First-principles data

[r2SCAN on HSE06 geometries] diamond cubic Si, osmium interstitial, charge +1, spin 1/2, about D2d symmetry, nucleus: Si with 4 Si at 2.35 to 2.36 Å, 4.5 Å from the atom with the most spin, mean of 8 alike (remark: sensitive to the k-mesh; the isotropic part lacks core polarization): Si-29 contact hyperfine constant = -5.19 MHz, axial component b of the ²⁹Si hyperfine tensor (A∥ = a + 2b) = -0.42 MHz
[DD-PBE0 on HSE06 geometries] alpha-quartz SiO2 (P3_221), fluorine-for-oxygen substitution next to a fluorine-for-oxygen substitution, charge -1, spin 1/2, about C1 symmetry, nucleus: Si with 4 O at 1.58 to 1.63 Å, 3.14 Å from the atom with the most spin (remark: this charge is never the stable one; the isotropic part lacks core polarization): Si-29 contact hyperfine constant = -25.7 MHz, axial component b of the ²⁹Si hyperfine tensor (A∥ = a + 2b) = -1.72 MHz
[HSE06] 4H-SiC, boron-for-silicon substitution next to an oxygen interstitial, 4H polytype, charge 0, spin 1/2, on the hexagonal site of Si, about C1 symmetry, nucleus: Si with 4 C at 1.87 to 1.89 Å, 4.52 Å from the atom with the most spin (remark: the isotropic part lacks core polarization): Si-29 contact hyperfine constant = -10.3 MHz, axial component b of the ²⁹Si hyperfine tensor (A∥ = a + 2b) = -1.58 MHz
[r2SCAN on HSE06 geometries] beta-Si3N4 (P63/m), Au on Si's site, charge 0, spin 1/2, about C1 symmetry, nucleus: Si with 4 N at 1.69 to 1.74 Å, 1.69 Å from the atom with the most spin, the lower in isotropic coupling's size of 2 such (remark: the ground state is unsure; the isotropic part lacks core polarization): Si-29 contact hyperfine constant = 11.2 MHz, axial component b of the ²⁹Si hyperfine tensor (A∥ = a + 2b) = -1.44 MHz